DFT results

## Ag₂Cl₆Rh (space group R3̄), neutral v_Cl defect, 36-atom host supercell
r²SCAN+rVV10 results
density of states within about 0.4 eV of the Fermi level: 0.665 states/eV per atom

## Co₅NbNiTa (space group P4/mmm), neutral v_Ni defect, 32-atom host supercell
r²SCAN+rVV10 results
density of states within about 0.4 eV of the Fermi level: 0.808 states/eV per atom

## Ti2Pt2CoCu3 (space group Pm)
GGA-PBEsol results
remark: doubtful: the average over energy may be far from the value at the Fermi level itself, and can even change the other way
density of states within about 0.4 eV of the Fermi level: 0.617 states/eV per atom

## IrPtZr₄ (space group P4/mcc)
r²SCAN+SOC results
remark: doubtful: the average over energy may be far from the value at the Fermi level itself, and can even change the other way
density of states within about 0.4 eV of the Fermi level: 1.106 states/eV per atom

## Rh4Cu5 (space group I4/mmm), neutral N interstitial, 27-atom cell
AM05 results
density of states within about 0.4 eV of the Fermi level: 0.990 states/eV per atom

## Ag₃GePd₁₂ (space group P4/mmm), neutral Ge_Pd defect (site 1 of 5), 32-atom host supercell
rev-vdW-DF2 results
density of states within about 0.4 eV of the Fermi level: 0.812 states/eV per atom

## FePRe (space group Pnma)
GGA-PBEsol results
density of states within about 0.4 eV of the Fermi level: 0.547 states/eV per atom
shear modulus (Hill average): 169.6 GPa
Young's modulus (Hill average): 432.1 GPa
Poisson's ratio (Hill average): 0.274
longitudinal speed of sound in a polycrystal: 6.445 km/s
transverse speed of sound in a polycrystal: 3.598 km/s

## Au₂Cu₄Pt (space group I4/mmm), neutral Cu_Au defect, 28-atom host supercell
HSE results
density of states within about 0.4 eV of the Fermi level: 0.238 states/eV per atom

## AuC₂Nb₄Zn (space group P6̄m2), neutral v_Zn defect, 32-atom host supercell
r²SCAN+rVV10+SOC results
density of states within about 0.4 eV of the Fermi level: 0.503 states/eV per atom

## Ca3TlN (space group Pm-3m), Na substituting for Ca, 1 in 24
HSE results
remark: doubtful
density of states within about 0.4 eV of the Fermi level: 0.522 states/eV per atom

## MnNb₂Pd₉ (space group P4/mmm), neutral Mn_Pd defect (site 3 of 4), 24-atom host supercell
r²SCAN results
density of states within about 0.4 eV of the Fermi level: 0.396 states/eV per atom
spin polarisation near the Fermi level: -32.35 %
net spin moment of the cell: 11.88 μB
largest spin moment on one atom: 4.423 μB

## Rh₂SiTi (space group I4/mmm), neutral Rh_Ti defect, 32-atom host supercell
r²SCAN results
density of states within about 0.4 eV of the Fermi level: 0.435 states/eV per atom

## Ca2Au3InAl4 (space group P-4m2), neutral N interstitial, 30-atom cell
HSE results
density of states within about 0.4 eV of the Fermi level: 0.341 states/eV per atom

## Ge₂Ti₃ (space group P4/mbm), neutral v_Ti defect (4-fold site), 30-atom host supercell
r²SCAN results
density of states within about 0.4 eV of the Fermi level: 0.739 states/eV per atom

## HfS₂TaTe₂ (space group P3m1), Br_Te defect (next to 3 Ta), doped with 25% bromine
vdW-DF-cx results
density of states within about 0.4 eV of the Fermi level: 0.461 states/eV per atom

## Nb₄RuV (space group P4/mmm), Cu_Ru defect, site fraction 1/4
r²SCAN+SOC results
density of states within about 0.4 eV of the Fermi level: 0.992 states/eV per atom

## Hf₂Pt₂Se₅Te₃ (space group Pm), neutral Fᵢ defect, 24-atom host supercell
rVV10 results
density of states within about 0.4 eV of the Fermi level: 0.263 states/eV per atom

## ZrS (zirconium monosulfide) (space group P4/nmm), N_S defect, site fraction 1/16
GGA-PBEsol results
density of states within about 0.4 eV of the Fermi level: 0.518 states/eV per atom

## Pt3Ag5 (space group R-3m), Au substituting for Ag (site 1 of 3), 1 in 20
DFT-LDA results
density of states within about 0.4 eV of the Fermi level: 0.453 states/eV per atom

## NPtScTi₂ (space group I4/mcm), neutral v_Pt defect, 30-atom host supercell
GGA-PBEsol results
density of states within about 0.4 eV of the Fermi level: 0.656 states/eV per atom

## PtS₄Ti (space group P3̄m1), N_S defect (next to 3 Ti), site fraction 1/16
r²SCAN+D3(BJ) results
density of states within about 0.4 eV of the Fermi level: 0.155 states/eV per atom

## C₃GaNb₄ (space group P6₃/mmc), Hf_Nb defect (3-fold site), doped with 4.17% hafnium
HSE results
density of states within about 0.4 eV of the Fermi level: 0.224 states/eV per atom

## AgGe₂La₂Pd (space group P6̄m2), neutral v_La defect, 24-atom host supercell
optB88-vdW results
density of states within about 0.4 eV of the Fermi level: 0.758 states/eV per atom

## CaFeO2Cl (space group C2/m), Sc substituting for Ca, 1 in 6
GGA-PBEsol results
remark: not the ground state
density of states within about 0.4 eV of the Fermi level: 0.354 states/eV per atom
spin polarisation near the Fermi level: -58.15 %
net spin moment of the cell: 23 μB
largest spin moment on one atom: 3.503 μB

## GaIn₃La₃Zn₈ (space group P1), well-separated dopants
DFT-LDA results
density of states within about 0.4 eV of the Fermi level: 0.410 states/eV per atom

## Br₄I₂IrLi₂ (space group C2/m)
PBEsol+SOC results
density of states within about 0.4 eV of the Fermi level: 0.438 states/eV per atom

## B2 VRu (space group Pm-3m), Nb substituting for V, 1 in 16
GGA-PBEsol results
density of states within about 0.4 eV of the Fermi level: 1.554 states/eV per atom

## rock-salt hafnium carbide
AM05 results
density of states within about 0.4 eV of the Fermi level: 0.142 states/eV per atom

## Ge₂MgRh₂Sr (space group P4mm), neutral Rh_Mg defect, 24-atom host supercell
GGA-PBEsol results
density of states within about 0.4 eV of the Fermi level: 0.378 states/eV per atom

## AgAl₃Ti₂ (space group C2/m), Au_Ag defect, site fraction 1/6
r²SCAN+SOC results
density of states within about 0.4 eV of the Fermi level: 0.477 states/eV per atom

## Al₂C₄TaTi₅ (space group P3̄m1), neutral v_C defect (next to 6 Ti), 48-atom host supercell
HSE results
density of states within about 0.4 eV of the Fermi level: 0.293 states/eV per atom

## Zr2CuS4 (space group I41/amd), Cd substituting for Cu, 1 in 4
optPBE-vdW results
density of states within about 0.4 eV of the Fermi level: 0.440 states/eV per atom